First-principles data

r2SCAN predicts that YScLa2O6 [P-3m1, No. 164] (remark: doubtful) has a hole mass (harmonic mean over directions) of 3.728 m_e.
LDA gives tetragonal strontium magnesium tungstate (-3.6% biaxial strain in the (001) plane, other dimensions held) (remark: doubtful) a hole mass (harmonic mean over directions) of 2.227 m_e.
PBE gives rhombohedral germanium telluride (+1.6% biaxial strain in the (11-20) plane) a hole mass (harmonic mean over directions) of 0.222 m_e, an energy relative to the unstrained cell of 3.068 meV/atom and a mean in-plane stress, positive in tension of 1.066 GPa. Experimentally, GeTe (R3m) has a hole mass of 0.3 m_e (2e+20 carriers per cm³, density-of-states).
r2SCAN gives cubic Rb2KInF6 a hole mass (harmonic mean over directions) of 2.227 m_e.